Calculated properties

monoclinic Zn2GaSbN4 [Pc] / DFT (r2SCAN) / heat of formation: -0.17 eV per atom
cubic ScNbRu2 [Fm-3m] / DFT (r2SCAN) / heat of formation: -0.59 eV per atom
Al2CF2 [I-4m2] / r²SCAN+D4 / heat of formation: -1.96 eV per atom
monoclinic Sr3Ge2N2 [P21/m] / DFT-PBEsol / heat of formation: -0.75 eV per atom
KAgPo [P4/nmm] / r²SCAN+rVV10 / heat of formation: -0.58 eV per atom
monoclinic TlAsF4 [P21/m] / DFT (r2SCAN) / heat of formation: -2.15 eV per atom
LuTaC [R3m] / r²SCAN+rVV10 / heat of formation: -0.46 eV per atom
orthorhombic Ga2S3 [Pmmn] / r²SCAN+rVV10 / heat of formation: -0.77 eV per atom [expt.: Ga2S3 (Cc): formation enthalpy -1.07 eV/atom (298 K)]
orthorhombic CaAc2Te7 [Pmmn] / r²SCAN+rVV10 / heat of formation: -1.38 eV per atom
Ti3ON [Imm2] / DFT (r2SCAN) / heat of formation: -1.94 eV per atom
trigonal SrMn2Sb2 [P-3m1] / r²SCAN+rVV10 / heat of formation: -0.66 eV per atom
tetragonal SrRh2P2 [I4/mmm], nonmagnetic calculation / DFT (r2SCAN) / heat of formation: -1.05 eV per atom